First-principles data

We ran the study of a defect (r2SCAN, against HSE06's band edges) on the Cl interstitial (Cl_{i}) in monoclinic ordered Ga0.5Al1.5O3 in No. 8 and found that its mid-gap defect formation energy in the most favourable chemical-potential limit is 6.98 eV and its E_f(Cl_i) at EF = E_VBM + Eg/2 with μ_Cl at its elemental value is 5.78 eV. We ran r2SCAN on ZnSnN2 in Pmc21 and found that its volume is 13.4 Å³/atom. We ran r2SCAN on tetragonal strontium titanium tantalum nitride (Sr5Ti4TaN10) in No. 85 and found that its ΔEf is -1.55 eV atom⁻¹. When monoclinic niobium vanadium oxide (Nb5V7O30) in No. 3 is calculated with r2SCAN+rVV10, the modulus of elasticity in shear is 49 GPa and the modulus of elasticity in tension is 111 GPa. When CsNb18V12Mo2Cr15Si8Te2 in P-6m2 is calculated with r2SCAN, the magnetization M is 0.00 Bohr magnetons per atom. We ran r2SCAN on orthorhombic intermetallic Ni2InPb2Bi4 in No. 31 and found that its volume is 28.4 Å³/atom. We ran r2SCAN on trigonal Hf9ZrInGa3C6Sb in No. 156 and found that its ΔEf is -0.85 eV atom⁻¹. We ran r2SCAN+rVV10 on a neutral vacant Mo site (Va_{Mo}) in monoclinic vanadium molybdenum oxide (V2Mo3O12) in No. 14 (in the molybdenum-rich limit) and found that its defect formation enthalpy ΔHf is 4.54 eV. When TcSi23O44(BO3) in P1 is calculated with r2SCAN, the calculated density is 2.72 g/cm^3, the energy above the convex hull of competing phases is 88 meV atom⁻¹ and the E_coh is 6.39 eV atom⁻¹. We ran r2SCAN on Bi2Ru2O7 pyrochlore and found that its ΔEf is -1.23 eV atom⁻¹. We ran r2SCAN on rhombohedral strontium cerium oxide (SrCe6O12) in No. 148 and found that its ΔEf is -3.64 eV atom⁻¹. We ran r2SCAN on the (10-14) hR24-WB3 surface in No. 166 and found that its WF is 4.92 eV. When a (11-20) slab of rhombohedral potassium copper indium sulfide (KCuIn2S4) in No. 160 is calculated with r2SCAN+rVV10, the E_surf is 0.49 J m-2. We ran r2SCAN on tetragonal intermetallic MgPt2Ga in No. 139 and found that its calculated density is 13.46 g/cm^3, its energy above the convex hull of competing phases is 20 meV atom⁻¹, its E_coh is 4.78 eV atom⁻¹ and its total DOS at the Fermi energy is 0.20 per eV per atom. When cubic bismuth iron oxide (Bi3Fe5O12) in No. 230 is calculated with r2SCAN+rVV10, the modulus of elasticity in shear is 61 GPa and the modulus of elasticity in tension is 162 GPa. When ThRe2N6 in C2/m (no spin) is calculated with r2SCAN+rVV10, the ΔEf is -0.46 eV atom⁻¹.